## Al2Ga3LiTe2Se6 (space group C2, No. 5)
r2SCAN+rVV10 results
calculated band gap: 1.44 eV